* K/Ta co-substituted Sr4Ti3O10 (Ruddlesden-Popper phase, 2 K replacing Sr and 2 Ta replacing Ti in 2 f.u.), lowest-energy arrangement among those sampled, no residual stress, space group C2, a ≤ b on the ideal Ruddlesden-Popper lattice: DFT-PBEsol (remark: the same calculation in r2SCAN+rVV10 missed its lab check; the Ruddlesden-Popper cell can't hold tilts that may lower it; the cell is polar, so this may be a frozen ferroelectric's response) soft-mode frequency along a 38 cm-1, soft-mode frequency along b 38 cm-1, soft-mode frequency along c 123 cm-1, soft-mode share of the ionic permittivity along a 0.11, soft-mode share of the ionic permittivity along b 0.13, soft-mode share of the ionic permittivity along c 0.11